Compound; System; Theory; Remark; Result
Cu-substituted ZnTe (F-43m, Zn-site dopant fraction 6.25%, dopant concentration 1.1×10²¹ cm⁻³); neutral dopants in a periodic supercell, lattice constants fixed at the undoped r2SCAN+rVV10 values, without SOC; HSE06 on r2SCAN geometries; this method missed its lab check; "theoretical ΔEg (undoped host, same hole density, jellium background) -0.010 eV; blue shift of the absorption edge of the undoped host at the same hole concentration in jellium 0.460 eV; hole optical effective mass (undoped host, same hole concentration, jellium background) 0.533 m_e; unscreened Drude plasma frequency of the pure host with equivalent jellium-compensated hole doping 1.70 eV"
Zn-substituted BAs (F-43m, B-site dopant fraction 3.12%, dopant concentration 1.1×10²¹ cm⁻³); neutral dopants in a periodic supercell, undoped r2SCAN lattice parameters, without SOC; r2SCAN meta-GGA; the same calculation in HSE06 missed its lab check; "theoretical ΔEg (undoped host, same hole density, jellium background) 0.019 eV; hole optical effective mass (undoped host, same hole concentration, jellium background) 0.348 m_e; unscreened Drude plasma frequency of the pure host with equivalent jellium-compensated hole doping 2.13 eV"
S-substituted GaSb (F-43m, Sb-site dopant fraction 6.25%, dopant concentration 1.1×10²¹ cm⁻³); neutral dopants in a periodic supercell, lattice constants fixed at the undoped r2SCAN+rVV10 values, without SOC; LAK on r2SCAN geometries; the same calculation in HSE06 missed its lab check; theoretical carrier-induced bandgap shift at matched electron density (undoped host, uniform neutralising background) -0.008 eV
GaAlAs2 (P-4m2) with C on 6.25% of the As sites (1.4×10²¹ cm⁻³); ordered alloy, periodic array of neutral dopants, at the undoped r2SCAN lattice, no spin-orbit coupling; TASK on r2SCAN geometries; the same calculation in HSE06 missed its lab check; "theoretical ΔEg (undoped host, same hole density, jellium background) 0.029 eV; hole optical effective mass (undoped host, same hole concentration, jellium background) 0.507 m_e; unscreened Drude plasma frequency of the pure host with equivalent jellium-compensated hole doping 1.93 eV"
aluminum-doped cubic ZnS (space group F-43m), 3.12% Zn-site substitution, 8.0×10²⁰ cm⁻³; neutral dopants in a periodic supercell, undoped r2SCAN lattice parameters, without SOC; TASK on r2SCAN geometries; the same calculation in HSE06 missed its lab check; theoretical carrier-induced bandgap shift at matched electron density (undoped host, uniform neutralising background) -0.052 eV
2H-MoS₂ (space group P63/mmc) with N replacing 1.56% of the S atoms (5.8×10²⁰ cm⁻³); bulk layered host at its undoped r2SCAN+rVV10 lattice constants, regularly spaced neutral dopants, without spin-orbit effects; TASK on r2SCAN+rVV10 geometries; "the same calculation in HSE06 missed its lab check; the band edge that is followed isn't the host's outermost in this method"; theoretical ΔEg (undoped host, same hole density, jellium background) 0.005 eV
hexagonal wurtzite-phase CdSe, space group P6₃mc (No. 186), with In on 6.25% of the Cd sites (1.1×10^21 cm^-3); neutral dopants in a periodic supercell, lattice constants fixed at the undoped r2SCAN+rVV10 values, without SOC; HSE06 on r2SCAN geometries; this method missed its lab check; "theoretical carrier-induced bandgap shift at matched electron density (undoped host, uniform neutralising background) -0.128 eV; shift of the absorption edge to higher energy in the dopant-free host with the same number of extra electrons in jellium 1.534 eV; electron effective mass from the plasma frequency (undoped host in jellium, same n) 0.433 m_e; intraband plasma frequency of the pure host at equal electron doping with a homogeneous neutralizing background 1.87 eV"
InAlP₂:Be (P-4m2, 12.5% of Al sites, [Be] = 1.4×10²¹ cm⁻³); periodically doped ordered alloy, neutral impurities, r2SCAN cell parameters from before doping, excluding SOC; r2SCAN meta-GGA; the same calculation in HSE06 missed its lab check; "theoretical ΔEg (undoped host, same hole density, jellium background) 0.054 eV; hole optical effective mass (undoped host, same hole concentration, jellium background) 0.702 m_e; unscreened Drude plasma frequency of the pure host with equivalent jellium-compensated hole doping 1.63 eV"